Calculated properties

With MGGAC, we obtain for tetragonal Au1 F5 Rb2 [#123] (keeping the Rb2CuF5 lattice) a calculated E_gap of 0.00 eV.
With LDA, we obtain for cubic As1 B4 P3 [#215] a bulk modulus B of 170 GPa.